With HSE06 ΔSCF on r2SCAN geometries, we obtain for an In atom (neighbours O at 2.10, 2.15, 2.19, 2.29, 2.31 and 2.37 Å; nearest metal In at 3.32 Å) in amorphous 10:1:1 indium-gallium-zinc oxide (sample 6, generated by quenching, no defect introduced) (remark: not checked against measurements; a learned potential made the glass) an indium 3d core-level binding energy minus its mean value in the film without defects of 0.15 eV.
Calculations on an In atom (with a share of the trapped electrons; neighbours O at 2.12, 2.16, 2.19, 2.34 and 2.38 Å; nearest metal In at 2.77 Å; 2.69 Å from the defect) at interstitial H (charge -1; as a hydroxyl; nearest metals Ga at 2.5 Å, In at 2.5 Å, In at 2.7 Å, In at 2.7 Å and In at 2.8 Å) in amorphous oxide of In and Ga in the atomic ratio 1:1 with HSE06 ΔSCF on r2SCAN geometries (remark: not checked against measurements; a learned potential made the glass; it may ionize in a larger cell; metals trap two of the electrons, and in HSE06 such forms are almost never as stable as charge +1; includes a lasting rearrangement of the glass; without the cell's charged background, about 0.2 eV higher per unit of positive charge) yield an indium 3d core-level binding energy minus its mean value in the film without defects of -0.34 eV.
Calculations on an In atom (neighbours O at 2.12, 2.15, 2.15, 2.18 and 2.34 Å; nearest metal Zn at 2.99 Å) in amorphous 5:1:6 indium-gallium-zinc oxide (sample 6, generated by quenching, no defect introduced) with r2SCAN ΔSCF (remark: not checked against measurements; a learned potential made the glass) yield an indium 3d core-level binding energy minus its mean value in the film without defects of -0.04 eV.
With HSE06 ΔSCF on r2SCAN geometries, we obtain for an In atom (neighbours O at 2.08, 2.09, 2.12, 2.17 and 2.19 Å; nearest metal Zn at 3.26 Å; 2.47 Å from the defect) at an O vacancy (charge +2; the missing O was bonded to 3 In; nearest metals In at 2.5 Å, In at 2.6 Å, In at 2.6 Å, In at 3.4 Å and In at 3.4 Å) in amorphous oxide of In and Zn in the atomic ratio 5:1 (remark: not checked against measurements; a learned potential made the glass; without the cell's charged background, about 0.2 eV higher per unit of positive charge) an indium 3d core-level binding energy minus its mean value in the film without defects of 0.29 eV.
With r2SCAN ΔSCF, we obtain for an In atom (neighbours O at 2.04, 2.05, 2.07 and 2.14 Å; nearest metal Zn at 3.03 Å; 2.16 Å from the defect) at an O vacancy (charge +2; the missing O was bonded to 1 In, 1 Ga and 1 Zn; nearest metals In at 2.2 Å, Ga at 2.3 Å, Zn at 2.4 Å, Zn at 3.2 Å and Zn at 3.3 Å) in amorphous In-Ga-Zn oxide (In:Ga:Zn = 1:1:2) (remark: not checked against measurements; a learned potential made the glass; without the cell's charged background, about 0.2 eV higher per unit of positive charge) an indium 3d core-level binding energy minus its mean value in the film without defects of 0.84 eV.
Calculations on an In atom (neighbours O at 2.14, 2.17, 2.18, 2.25 and 2.28 Å; H at 1.85 Å; nearest metal In at 3.21 Å; 1.85 Å from the defect) at interstitial H (charge -1; as H on metal; nearest metals In at 1.9 Å, In at 2.8 Å, In at 2.8 Å, In at 3.1 Å and In at 3.5 Å) in non-crystalline In2O3 with r2SCAN ΔSCF (remark: not checked against measurements; a learned potential made the glass; usually not the lowest form at this charge; without the cell's charged background, about 0.2 eV higher per unit of positive charge) yield an indium 3d core-level binding energy minus its mean value in the film without defects of -0.34 eV.
Calculations on a Be–Te defect pair (Be_{Ga}–Te_{As}) in CuAu-I ordered InGaAs2 (In and Ga in alternate (001) planes (the real alloy is mostly random), charge 0, atom: In with 3 As at 2.60 to 2.61 Å and 1 Te at 2.84 Å, 2.8 Å from the defect) with PBEsol ΔSCF on r2SCAN geometries (remark: such values missed their lab check, which had only other elements; one k-point can split like atoms by about 0.3 eV) yield an EB(In 3d) − EB(In 3d, perfect crystal) of 0.19 eV.
Calculations on an In atom (neighbours O at 2.11, 2.12, 2.12, 2.14, 2.25 and 2.29 Å; nearest metal Zn at 2.79 Å) in amorphous 2:3:1 indium-gallium-zinc oxide (sample 3, generated by quenching, no defect introduced) with LAK ΔSCF on r2SCAN geometries (remark: not checked against measurements; a learned potential made the glass) yield an indium 3d core-level binding energy minus its mean value in the film without defects of -0.16 eV.